compound; space group; system; theory; result
BaAgCl6; R-3m, no. 166; -; PET-MAD-S 1.6 (machine-learned potential); "shear modulus (Hill average) 12.87 GPa; Young's modulus (Hill average) 33.62 GPa; elastic constant C11 35.30 GPa; elastic constant C12 18.47 GPa; elastic constant C13 25.05 GPa; elastic constant C33 70.00 GPa"
Cr5W4; P-3m1, no. 164; -; GGA-PBEsol; volume 13.3 Å³/atom
CaNi3Si2; P6/mmm; -; r²SCAN; "lattice constant a 5.179 Å; lattice constant c 3.572 Å; density 5.451 g/cm³; mean distance to the nearest neighbour 2.439 Å"
Sc3Cu4; I4/mmm; +1.6% biaxial strain in the (001) plane, other dimensions held; r²SCAN; magnetic moment 0.14 μB/atom
CsAlSe2O8; P-3m1, no. 164; at 8 GPa; WC; calculated band gap 3.11 eV
KHgH3; Pm-3m, no. 221; -; r²SCAN; bulk modulus 47 GPa
SrMg3PbN4; Cm, no. 8; -; r²SCAN; "lattice constant a 12.15 Å; lattice constant b 3.498 Å; lattice constant c 8.604 Å; density 5.342 g/cm³; mean distance to the nearest neighbour 2.150 Å; β of the conventional cell 133.9 °"
Ti5Ir; C2/m, no. 12; -; r²SCAN; bulk modulus 142 GPa